First-principles data

FeSi-type RuSi(001) surface (P213), 7.0 Å thick film by MACE-MPA-0 (machine-learned potential) → surface energy σ 2.06 J m-2
CaPbH4(100) surface (Pmn21), 7.2 Å thick film by DFT (r2SCAN) → surface energy σ 0.28 J m-2
ZnSiO3(100) surface (C2/m), 5.0 Å thick film by MACE-MPA-0+D3(BJ) (machine-learned potential) → surface energy σ 1.64 J m-2
GaP(110) surface, 11.5 Å thick film by MACE-MPA-0 (machine-learned potential) → surface energy σ 0.74 J m-2; vs observed: surface energy = 1.9 J/m² (zinc-blende, (110) face)